First-principles data

crystal & symmetry & theory & avg. NN distance at the Mo site (14 neighbors) [Å] \\
\hline
intermetallic Mo₁₆AgAu & No. 12 & DFT (r2SCAN) & 2.921 \\